ferric oxide (R3̄c, no. 167) (+1.6% biaxial strain in (0001), no Poisson relaxation) was studied in rigid-ion Morse (force field), where its strain energy equals 8.085 meV/atom and its average in-plane stress (σxx + σyy)/2 (tensile > 0) equals 8.210 GPa.
Within PET-OMAD-S (machine-learned potential), β-Ga2O3 (C2/m) (+2% biaxial strain in the (100) plane, other dimensions held) is found to have a strain energy of 9.726 meV/atom and an average in-plane stress (σxx + σyy)/2 (tensile > 0) of 7.016 GPa.
Within DFT (r2SCAN), trigonal cesium antimony bromide (P3̄m1, no. 164) (uniaxial strain ∥ [11̄00]: +2%) is found to have a strain energy of 0.695 meV/atom and a uniaxial stress (+ tensile, − compressive) of 0.277 GPa.
Within Stillinger-Weber (force field), Cd₂SSe (P3m1, no. 156) (uniaxial [112̄0] strain of +1.5%, laterally clamped) is found to have a strain energy of 1.924 meV/atom and a uniaxial stress (+ tensile, − compressive) of 1.554 GPa.
Within DFT (PBE), α-germanium telluride (R3m, no. 160) ((0001) plane strained biaxially by -2.4%) is found to have a strain energy of 9.661 meV/atom and an average in-plane stress (σxx + σyy)/2 (tensile > 0) of -2.260 GPa.
SnGeTe₂ (Pmn2₁, no. 31) ((010) plane strained biaxially by -1.5%) was studied in rVV10, where its strain energy equals 3.489 meV/atom and its average in-plane stress (σxx + σyy)/2 (tensile > 0) equals -1.138 GPa.
Within MACE-MPA-0 (machine-learned potential), WCoPtNi (Pmmm, no. 47) ((001) plane strained biaxially by +1.6%) is found to have a strain energy of 7.980 meV/atom and an average in-plane stress (σxx + σyy)/2 (tensile > 0) of 5.815 GPa.
SiGe (Pmma, no. 51) ((100) plane strained biaxially by -3%) was studied in Tersoff (force field), where its strain energy equals 23.65 meV/atom and its average in-plane stress (σxx + σyy)/2 (tensile > 0) equals -6.181 GPa.
Ga₃B₃N₅As (Cm, no. 8) (uniaxial strain ∥ [100]: +1.6%) was studied in DFT (PBEsol), where its strain energy equals 0.979 meV/atom and its uniaxial stress (+ tensile, − compressive) equals 2.006 GPa.
Within DFT (LDA), CrVS4 (P-6m2) (-0.75% biaxial strain in the (0001) plane) (remark: doubtful) is found to have a strain energy of 1.355 meV/atom and an average in-plane stress (σxx + σyy)/2 (tensile > 0) of -1.998 GPa.
InGa2Al2P5 (Imm2) (-3.6% biaxial strain in the (010) plane, other dimensions held) was studied in PET-OMat-S (machine-learned potential), where its strain energy equals 33.98 meV/atom and its average in-plane stress (σxx + σyy)/2 (tensile > 0) equals -7.443 GPa.
Within PET-MAD-S 1.6+D3(BJ) (machine-learned potential), AlB₅N₆ (P6̄2m, no. 189) (uniaxial strain ∥ [11̄00]: -1.5%) is found to have a strain energy of 4.811 meV/atom and a uniaxial stress (+ tensile, − compressive) of -10.74 GPa.